Computed values

Calculations on LuPd3B (Pm-3m) with PBEsol+DMFT yield a QP mass enhancement of 1.018.
With PBEsol+DMFT, we obtain for C14H16Cu2N8S4 (P-1) (at 2 GPa) (remark: doubtful: the differences between the cells may be largely numerical noise or rounding) a QP mass enhancement of 1.058.
With PBEsol+DMFT, we obtain for Rh4SmLaSi4 (Cmmm) ((010) biaxial strain, ε = -1%) a QP mass enhancement of 1.038.
Calculations on Ni3Pd2Co2 (Cm) ([010], [100] shear strain component = +4.5%) with PBEsol+DMFT (remark: doubtful: differences from other cells or methods may come from unequal k-meshes, smearings or other settings) yield a QP mass enhancement of 4.076.